DFT results

a-SiO2 slab with 4.1 surface OH per nm², reaction O-H* + RuO4 → O-RuO3(OH)* at a full inhibitor layer of 1,2,4-triazole (bound by triazole + OH* → C2H2N3* + H2O; 3.4 per nm²), less one molecule per cell,, surface cell area 1.45 nm², p = 10 Pa
functional: transition-state theory on r2SCAN+rVV10
remark: not checked against measurements; one patch of a glass that a learned potential made; the product can fall back, so it assumes a further step that takes 1 s; the slab has a lower form; with estimated vibrations
log10 of the net rate per site in s⁻¹, ignoring competing reactions (150 °C): -21.8
log10 of the net rate per site in s⁻¹, ignoring competing reactions (250 °C): -20.0
log10 of the net rate per site in s⁻¹, ignoring competing reactions (350 °C): -18.7

amorphous TiO2, reaction Ti-O + H2O → Ti-OH + H-O of one molecule with one Ti-O bond, at one 1.92 Å bond picked for a low transition state, with the attacked Ti bonded to 5 O, and the leaving O to 3 Ti at angles of 105° and 114° to the bond
functional: r2SCAN+rVV10
remark: not checked against measurements; a learned potential made the glass; other bonds change too; the search is unsure in glasses with a metal
energy of the molecule beside the bond before it reacts (relative to the free gas and the empty glass): -1.04 eV